DFT results

1. AgO4VZn (#82), -0.8% (100) biaxial strain: SevenNet-0 (machine-learned potential) (remark: without LO-TO splitting) highest optical phonon frequency at Γ 801 1/cm